Simulation summary

Al$_{5}$P$_{2}$AsSb$_{2}$ [Imm2, #44] was studied in r2SCAN, where its unit cell dimension a equals 4.091 angstrom, its unit cell dimension b equals 20.49 angstrom, its cell length c equals 5.787 angstrom, its mass per unit volume equals 3.528 g/cm^3, its average nearest-neighbour interatomic distance equals 2.451 angstrom and its avg. distance from P to its 4 NNs equals 2.413 angstrom.

Within HSE06, a vanadium substitutional on tin in BaAu$_{2}$SnS$_{4}$ [C222$_{1}$, #20] (1 of 4 replaced) is found to have a unit cell dimension a of 6.556 angstrom, a unit cell dimension b of 11.23 angstrom, a cell length c of 11.41 angstrom, an average distance from the dopant site to its 4 nearest neighbors of 2.239 angstrom and a ΔV$_{atom}$/V$_{atom}$ of -0.751 %.

In$_{5}$Ga$_{2}$P$_{6}$As [P1, #1] was studied in r2SCAN, where its unit cell dimension a equals 4.102 angstrom, its unit cell dimension b equals 7.089 angstrom and its cell length c equals 12.36 angstrom.

Within r2SCAN, Si substituting for Ga (site 3 of 3) in Ga3AlP2As2 [Pm] (8.33% Si) is found to have a unit cell dimension a of 5.519 angstrom, a unit cell dimension b of 3.964 angstrom, a cell length c of 7.839 angstrom, an average distance from the dopant site to its 4 nearest neighbors of 2.322 angstrom and a ΔV$_{atom}$/V$_{atom}$ of -0.344 %.

Ta$_{2}$MoO$_{6}$ [P4$_{2}$/mnm, #136] was studied in r2SCAN, where its unit cell dimension a equals 4.942 angstrom, its cell length c equals 8.534 angstrom, its mass per unit volume equals 8.826 g/cm^3, its average nearest-neighbour interatomic distance equals 2.010 angstrom and its shortest interatomic distance d$_{min}$ equals 1.980 angstrom.

TiAgCuAl$_{9}$ [P4mm, #99] was studied in r2SCAN, where its unit cell dimension a equals 3.917 angstrom and its cell length c equals 12.21 angstrom.

Within r2SCAN, Mg5Ni [P-62m] is found to have a unit cell dimension a of 5.251 angstrom and a cell length c of 4.759 angstrom.

A copper substitutional on manganese (Cu$_\text{Mn}$) in MnRh$_{2}$Ga [Fm$\bar{3}$m, #225] (1 of 8 replaced) was studied in r2SCAN, where its unit cell dimension a equals 6.012 angstrom, its average distance from the dopant site to its 8 nearest neighbors equals 2.580 angstrom and its ΔV$_{atom}$/V$_{atom}$ equals -0.428 %.

Within PBEsol, a manganese substitutional on cobalt (Mn$_\text{Co}$) in Fe$_{3}$Co$_{4}$Al [P4/mmm, #123] (1 of 16 replaced) is found to have a unit cell dimension a of 3.969 angstrom, a cell length c of 5.624 angstrom, an average distance from the dopant site to its 14 nearest neighbors of 2.595 angstrom and a ΔV$_{atom}$/V$_{atom}$ of -0.016 %.

A cadmium substitutional on aluminum (Cd$_\text{Al}$) in Au$_{7}$Al$_{3}$ [P6$_{3}$mc, #186] (1 of 12 replaced) was studied in r2SCAN, where its unit cell dimension a equals 8.289 angstrom, its cell length c equals 5.905 angstrom, its average distance from the dopant site to its 8 nearest neighbors equals 2.834 angstrom and its ΔV$_{atom}$/V$_{atom}$ equals 0.611 %.

YScSb [P4/nmm, #129] was studied in r2SCAN, where its unit cell dimension a equals 4.342 angstrom, its cell length c equals 8.158 angstrom, its mass per unit volume equals 5.520 g/cm^3, its average nearest-neighbour interatomic distance equals 3.089 angstrom and its shortest interatomic distance d$_{min}$ equals 3.060 angstrom.

Within r2SCAN, WMnRh6 [P4/mmm] is found to have a unit cell dimension a of 5.413 angstrom, a cell length c of 3.821 angstrom, a mass per unit volume of 12.70 g/cm^3, an average nearest-neighbour interatomic distance of 2.686 angstrom and an avg. distance from W to its 12 NNs of 2.693 angstrom.

Ta$_{4}$AlGe [P4/mcc, #124] was studied in r2SCAN, where its unit cell dimension a equals 6.273 angstrom and its cell length c equals 5.154 angstrom.

Within r2SCAN, Mo$_{3}$Pd$_{13}$ [Amm2, #38] is found to have a unit cell dimension a of 7.659 angstrom, a unit cell dimension b of 7.908 angstrom and a cell length c of 7.880 angstrom.

Ti$_{2}$V$_{2}$Ir [I4/mmm, #139] was studied in r2SCAN, where its unit cell dimension a equals 3.062 angstrom, its cell length c equals 15.47 angstrom, its mass per unit volume equals 8.920 g/cm^3, its average nearest-neighbour interatomic distance equals 2.628 angstrom and its shortest interatomic distance d$_{min}$ equals 2.539 angstrom.

La$_{2}$PdAs [Cmcm, #63] was studied in r2SCAN, where its unit cell dimension a equals 4.197 angstrom, its unit cell dimension b equals 24.27 angstrom and its cell length c equals 4.409 angstrom.

Pb$_{4}$Hf$_{2}$Ti$_{2}$SeO$_{11}$ [P1, #1] (middle impurity pair) was studied in HSE06, where its unit cell dimension a equals 7.819 angstrom, its unit cell dimension b equals 9.204 angstrom, its cell length c equals 10.67 angstrom and its minimum Se–Se separation equals 3.900 angstrom.

A manganese substitutional on titanium (Mn$_\text{Ti}$) (3-fold site) in Ti$_{4}$AlN$_{3}$ MAX phase (x_Mn = 4.17%) was studied in PBEsol, where its unit cell dimension a equals 2.960 angstrom, its cell length c equals 23.17 angstrom, its average distance from the dopant site to its 3 nearest neighbors equals 2.004 angstrom and its ΔV$_{atom}$/V$_{atom}$ equals -0.711 %.

A phosphorus substitutional on oxygen (P$_\text{O}$) (site 1 of 2) in NaMn$_{3}$O$_{6}$ [C2/m, #12] (1 of 18 replaced) was studied in r2SCAN, where its unit cell dimension a equals 4.968 angstrom, its unit cell dimension b equals 8.568 angstrom, its cell length c equals 6.238 angstrom, its average distance from the dopant site to its 3 nearest neighbors equals 2.299 angstrom and its ΔV$_{atom}$/V$_{atom}$ equals 4.344 %.

An arsenic substitutional on oxygen (As$_\text{O}$) in rhombohedral LaAlO$_{3}$ [R$\bar{3}$c, #167] (1 of 24 replaced) was studied in PBEsol, where its unit cell dimension a equals 5.452 angstrom, its cell length c equals 13.15 angstrom, its average distance from the dopant site to its 2 nearest neighbors equals 2.241 angstrom and its ΔV$_{atom}$/V$_{atom}$ equals 5.163 %.

Within r2SCAN, HfPt$_{9}$Sn$_{2}$ [P4/mmm, #123] is found to have a unit cell dimension a of 4.014 angstrom and a cell length c of 12.09 angstrom.

Within r2SCAN, a manganese substitutional on ruthenium (Mn$_\text{Ru}$) in Ta$_{2}$CrRu [Fm$\bar{3}$m, #225] (1 of 8 replaced) is found to have a unit cell dimension a of 6.222 angstrom, an average distance from the dopant site to its 8 nearest neighbors of 2.659 angstrom and a ΔV$_{atom}$/V$_{atom}$ of -0.713 %.

Within r2SCAN, S substituting for O (3-fold site) in BaSi4O9 [P-6c2] (1 in 18) is found to have a unit cell dimension a of 6.594 angstrom, a cell length c of 9.518 angstrom, an average distance from the dopant site to its 2 nearest neighbors of 2.229 angstrom and a ΔV$_{atom}$/V$_{atom}$ of 4.311 %.

S substituting for N in Zr2InN [P63/mmc] (1 in 8) was studied in r2SCAN, where its unit cell dimension a equals 3.329 angstrom, its cell length c equals 14.93 angstrom, its average distance from the dopant site to its 6 nearest neighbors equals 2.438 angstrom and its ΔV$_{atom}$/V$_{atom}$ equals 2.501 %.

Within r2SCAN, a sulfur substitutional on nitrogen (S$_\text{N}$) (site 4 of 5) in In$_{3}$Ga$_{3}$N$_{5}$As [Cm, #8] (1 of 15 replaced) is found to have a unit cell dimension a of 13.19 angstrom, a unit cell dimension b of 3.539 angstrom, a cell length c of 8.397 angstrom, an average distance from the dopant site to its 4 nearest neighbors of 2.545 angstrom and a ΔV$_{atom}$/V$_{atom}$ of 3.737 %.

Within r2SCAN, an aluminum substitutional on indium (Al$_\text{In}$) in MgCu$_{4}$In [F$\bar{4}$3m, #216] (1 of 4 replaced) is found to have a unit cell dimension a of 6.951 angstrom, an average distance from the dopant site to its 16 nearest neighbors of 2.879 angstrom and a ΔV$_{atom}$/V$_{atom}$ of -1.492 %.

SiS$_{2}$ [P2$_{1}$/c, #14] was studied in r²SCAN+D3(BJ), where its unit cell dimension a equals 6.193 angstrom, its unit cell dimension b equals 7.800 angstrom and its cell length c equals 5.842 angstrom.

Within r2SCAN, BaZrO3 [I4/mcm] is found to have a unit cell dimension a of 5.945 angstrom and a cell length c of 8.413 angstrom.

Within r2SCAN, Cd$_{2}$Mg$_{2}$STe$_{3}$ [Cm, #8] is found to have a unit cell dimension a of 7.734 angstrom, a unit cell dimension b of 4.468 angstrom, a cell length c of 14.65 angstrom, a mass per unit volume of 4.516 g/cm^3, an average nearest-neighbour interatomic distance of 2.703 angstrom and an avg. distance from Mg to its 4 NNs of 2.721 angstrom.

Hf$_{3}$Zr$_{2}$V$_{3}$N$_{8}$ [R3m, #160] was studied in PBEsol, where its unit cell dimension a equals 3.120 angstrom and its cell length c equals 59.42 angstrom.

A gallium substitutional on magnesium (Ga$_\text{Mg}$) in BaMgCu$_{2}$ [R$\bar{3}$m, #166] (1 of 8 replaced) was studied in r2SCAN, where its unit cell dimension a equals 4.501 angstrom, its cell length c equals 16.80 angstrom, its average distance from the dopant site to its 6 nearest neighbors equals 2.525 angstrom and its ΔV$_{atom}$/V$_{atom}$ equals -1.105 %.

A cobalt substitutional on vanadium (Co$_\text{V}$) in Nb$_{4}$VC$_{2}$N$_{3}$ [P3m1, #156] (1 of 4 replaced) was studied in r2SCAN, where its unit cell dimension a equals 2.961 angstrom, its cell length c equals 14.07 angstrom, its average distance from the dopant site to its 6 nearest neighbors equals 2.219 angstrom and its ΔV$_{atom}$/V$_{atom}$ equals 0.064 %.